First-principles data

crystal; space group; system; theory; result
Cd2Hg2S2SeTe; Amm2; -; mBJ; hole mass (harmonic mean over directions) 0.292 m_e
CoNi2Ga; P4/mmm; -; DFT (LDA); "density of states within about 0.2 eV of the Fermi level 1.143 states/eV per atom; mean Fermi velocity 2.136 10⁵ m/s; spin polarisation near the Fermi level -49.70 %; largest spin moment on one atom 1.062 μB; magnetocrystalline anisotropy (positive for an easy axis) 0.061 meV/atom; magnetocrystalline anisotropy per volume (positive for an easy axis) 0.914 MJ/m³"
ZnGeSe; P3m1; -; mBEEF; "density of states within about 0.2 eV of the Fermi level 0.309 states/eV per atom; mean Fermi velocity 8.218 10⁵ m/s"
C22H14N2; P2_1/c; at 2 gigapascals; r2SCAN+D3(BJ); hole mass (harmonic mean over directions) 1.827 m_e